First-principles data

With r2SCAN-D4/SMD//B3LYP-D4 with no outer waters, we obtain for the aqueous conversion of [Sn(C6H6O7)(OH)2(H2O)2] (distorted octahedral, singlet, ligand bound by 1 alcohol O and 1 carboxyl O, protonated at carboxyl O ×2) to [Sn(C6H5O7)(OH)(H2O)2] (octahedral, singlet, ligand bound by 1 alcohol O and 2 carboxyl O, protonated at carboxyl O) (balanced by liquid water; ligand, in any protonation state: citrate) (remark: not checked against measurements) a standard Gibbs free energy change at 25 °C of 2.8 kJ mol⁻¹. With ωB97M-V/SMD//B3LYP-D4 with no outer waters, we obtain for the aqueous conversion of [WO2(C3H2O4)(OH)(H2O)]⁻ (distorted octahedral, singlet, ligand bound by 2 carboxyl O) to [WO2(C3H2O4)(OH)]⁻ (trigonal bipyramidal, singlet, ligand bound by 2 carboxyl O) (balanced by liquid water; ligand, in any protonation state: malonate) (remark: not checked against measurements) a standard Gibbs free energy change at 25 °C of 8.8 kJ mol⁻¹. Calculations on the aqueous conversion of [CdCl3(H2O)3]⁻ (distorted octahedral, singlet) to [CdCl3(H2O)]⁻ (tetrahedral, singlet) (equation balanced using liquid H2O) with LC-ωPBE-D3(BJ)/SMD//B3LYP-D4 with no outer waters (remark: not checked against measurements) yield a standard Gibbs free energy change at 25 °C of -32.9 kJ mol⁻¹. With LC-ωPBE-D3(BJ)/SMD//B3LYP-D4 with no outer waters, we obtain for the aqueous conversion of [Sc(C2O4)(H2O)5]⁺ (capped trigonal prismatic, singlet, ligand bound by 2 carboxyl O) to [Sc(C2O4)(H2O)4]⁺ (octahedral, singlet, ligand bound by 2 carboxyl O) (balanced by liquid water; ligand, in any protonation state: oxalate) (remark: not checked against measurements) a standard Gibbs free energy change at 25 °C of -1.7 kJ mol⁻¹. Calculations on the aqueous conversion of [MoO2F(OH)(H2O)2] (distorted octahedral, singlet) to [MoO2F(OH)] (tetrahedral, singlet) (equation balanced using liquid H2O) with r2SCAN-D4/SMD//B3LYP-D4 with no outer waters (remark: not checked against measurements) yield a standard Gibbs free energy change at 25 °C of 14.6 kJ mol⁻¹. Calculations on the aqueous conversion of [Ca(C4H4O6)(H2O)5] (dodecahedral, singlet, ligand bound by 2 alcohol OH and 1 carboxyl O, protonated at coordinated alcohol O ×2) to [Ca(C4H4O6)(H2O)5] (capped trigonal prismatic, singlet, ligand bound by 2 carboxyl O, protonated at alcohol O ×2) (ligand, in any protonation state: L-tartrate) with r2SCAN-D4/SMD//B3LYP-D4 with no outer waters (remark: not checked against measurements) yield a standard Gibbs free energy change at 25 °C of -4.3 kJ mol⁻¹. Calculations on the aqueous conversion of [SiO(C3H4O3)(OH)2]²⁻ (tetrahedral, singlet, ligand bound by 1 alcohol O) to [Si(C3H4O3)(OH)4]²⁻ (trigonal bipyramidal, singlet, ligand bound by 1 alcohol O) (balanced by liquid water; ligand, in any protonation state: L-lactate) with r2SCAN-D4/SMD//B3LYP-D4 with no outer waters (remark: not checked against measurements) yield a standard Gibbs free energy change at 25 °C of 12.5 kJ mol⁻¹. Calculations on the aqueous conversion of [Fe(C4H5O6)(H2O)4]²⁺ (octahedral, sextet, ligand bound by 1 alcohol OH and 1 carboxyl O, protonated at alcohol O, carboxyl O and coordinated alcohol O) to [Fe(C4H5O6)(H2O)4]²⁺ (octahedral, sextet, ligand bound by 1 alcohol O and 1 carboxyl O, protonated at alcohol O and carboxyl O ×2) (ligand, in any protonation state: L-tartrate) with ωB97M-V/SMD//B3LYP-D4 with 12 explicit outer waters and a learned potential's vibrations (remark: not checked against measurements; unsure by about 10 kJ/mol) yield a standard Gibbs free energy change at 25 °C of 5.0 kJ mol⁻¹. With PBE0-D3(BJ)/SMD//B3LYP-D4 with no outer waters, we obtain for the aqueous conversion of [Hg(C2H7NO)(H2O)3]²⁺ (roughly trigonal bipyramidal, singlet, ligand bound by 1 alcohol OH and 1 amine N, protonated at coordinated alcohol O) to [Hg(C2H7NO)(H2O)2]²⁺ (seesaw, singlet, ligand bound by 1 alcohol OH and 1 amine N, protonated at coordinated alcohol O) (balanced by liquid water; ligand, in any protonation state: ethanolamine) (remark: not checked against measurements) a standard Gibbs free energy change at 25 °C of -3.2 kJ mol⁻¹. With ωB97M-V/SMD//B3LYP-D4 with no outer waters, we obtain for the aqueous conversion of [Ti(NH2O)(OH)3(H2O)] (roughly octahedral, singlet, ligand bound by 1 O on N and 1 amine N) to [Ti(NH2O)(OH)3] (trigonal bipyramidal, singlet, ligand bound by 1 O on N and 1 amine N) (balanced by liquid water; ligand, in any protonation state: hydroxylamine) (remark: not checked against measurements) a standard Gibbs free energy change at 25 °C of -8.1 kJ mol⁻¹. Calculations on the aqueous conversion of [WF6(H2O)] (capped trigonal prismatic, singlet) to [WF6(H2O)2] (dodecahedral, singlet) (equation balanced using liquid H2O) with r2SCAN-D4/SMD//B3LYP-D4 with no outer waters (remark: not checked against measurements) yield a standard Gibbs free energy change at 25 °C of 10.8 kJ mol⁻¹. Calculations on the aqueous conversion of [GaF3(OH)(H2O)2]⁻ (octahedral, singlet) to [GaF3(OH)(H2O)]⁻ (trigonal bipyramidal, singlet) (balanced by liquid water) with ωB97M-V/SMD//B3LYP-D4 with 12 explicit outer waters and a learned potential's vibrations (remark: not checked against measurements; unsure by about 10 kJ/mol) yield a standard Gibbs free energy change at 25 °C of 11.0 kJ mol⁻¹. Calculations on the aqueous conversion of [Ta(O2)2(OH)(H2O)3] (distorted dodecahedral, singlet, ligand bound by 4 O) to [Ta(HO2)(O2)(OH)2(H2O)] (pentagonal bipyramidal, singlet, ligand bound by 3 O and 1 OH, protonated at coordinated O) (balanced by liquid water; ligand, in any protonation state: peroxide) with ωB97M-V/SMD//B3LYP-D4 with no outer waters (remark: not checked against measurements) yield a standard Gibbs free energy change at 25 °C of 1.4 kJ mol⁻¹. With PBE0-D3(BJ)/SMD//B3LYP-D4 with no outer waters, we obtain for the aqueous conversion of [Zr(NO3)(OH)(H2O)5]²⁺ (dodecahedral, singlet, ligand bound by 2 O) to [Zr(NO3)(OH)(H2O)4]²⁺ (pentagonal bipyramidal, singlet, ligand bound by 2 O) (balanced by liquid water; ligand, in any protonation state: nitrate) (remark: not checked against measurements) a standard Gibbs free energy change at 25 °C of -3.5 kJ mol⁻¹. Calculations on the aqueous conversion of [Hf(C2O4)(OH)3(H2O)]⁻ (octahedral, singlet, ligand bound by 2 carboxyl O) to [Hf(C2O4)(OH)3(H2O)2]⁻ (pentagonal bipyramidal, singlet, ligand bound by 2 carboxyl O) (balanced by liquid water; ligand, in any protonation state: oxalate) with ωB97M-V/SMD//B3LYP-D4 with 12 explicit outer waters and a learned potential's vibrations (remark: not checked against measurements; unsure by about 10 kJ/mol) yield a standard Gibbs free energy change at 25 °C of 18.0 kJ mol⁻¹. With ωB97M-V/SMD//B3LYP-D4 with 12 explicit outer waters and a learned potential's vibrations, we obtain for the aqueous conversion of [VO2(C2H4NO2)(H2O)] (trigonal bipyramidal, singlet, ligand bound by 1 amine N and 1 carboxyl O) to [VO2(C2H5NO2)(OH)] (tetrahedral, singlet, ligand bound by 1 carboxyl O, protonated at amine N) (balanced by liquid water; ligand, in any protonation state: glycinate) (remark: not checked against measurements; unsure by about 10 kJ/mol) a standard Gibbs free energy change at 25 °C of 9.0 kJ mol⁻¹.